DFT results

[Co(C3H2O4)(OH)(H2O)3] dissolved in water, octahedral, singlet, ligand bound by 2 carboxyl O; ligand, in any protonation state: malonate; ωB97M-V/SMD//B3LYP-D4 with no outer waters; E_HOMO: -10.070 eV; orbital energy of the possibly diffuse LUMO: 0.084 eV; implicit-solvent free energy of solvation: -237.8 kJ mol⁻¹; molecular electric dipole moment: 19.35 D